DFT results

PtSn(10-11) (P6$_3$/mmc)/TiGe$_2$(001) (Fddd) interface / r2SCAN+rVV10 / ideal work of separation: 2.67 J m-2 / minimum distance across the interface d$_{min}$: 2.39 Å / work function of PtSn minus that of TiGe$_2$: 0.642 eV